Computed values

According to transition-state theory on rev-vdW-DF2//r²SCAN+rVV10, the reaction Cl* + Hf(MeCp)2Me(OMe) → Me* + Hf(MeCp)2Cl(OMe) (Hf(MeCp)2Me(OMe) = methoxo(methyl)bis(methylcyclopentadienyl)hafnium) on (-111) facet of monoclinic HfO2 bearing 2.3 terminal and 6.9 bridging chlorine atoms per square nanometer (1.31 nm² cell, gas at 10 Pa) (remark: this method missed its lab check on sticking probabilities; includes the strain of a crowded layer) has an Arrhenius activation energy of the reaction from the adsorbed state at 250 °C of 1.76 eV, a lg(k/s⁻¹) for the reaction starting from the adsorbed state, 250 °C of -6.2, a lg(k_rev/s⁻¹), T = 250 °C of -4.8 and a base-10 logarithm of the reactive sticking coefficient, 250 °C of -19.5.
At the transition-state theory on optB88-vdW//r²SCAN+rVV10 level, the reaction Ru(PhEt)(Et-chd) → Ru(PhEt)* + Et-chd (with further changes of bonds; Ru(PhEt)(Et-chd) = (1-ethyl-1,4-cyclohexadiene)(ethylbenzene)ruthenium) on α-cristobalite SiO2(101) (Si-H coverage 4.9 nm⁻²) (1.63 nm² cell, gas at 10 Pa) (remark: r2SCAN+rVV10 missed its lab check on sticking probabilities; a lower path may exist; an upper limit; from a constrained structure, not a true saddle; with estimated vibrations) shows an Arrhenius activation energy of the reaction from the adsorbed state at 250 °C of 1.54 eV, a lg(k/s⁻¹) for the reaction starting from the adsorbed state, 250 °C of -1.5 and a base-10 logarithm of the reactive sticking coefficient, 250 °C of -11.5.